Simulation summary

[r²SCAN] Rb₅Ba₃WSb₃O₁₆ in P1, neutral O vacancy: change in total cell magnetization due to one vacancy = 0.00 Bohr magnetons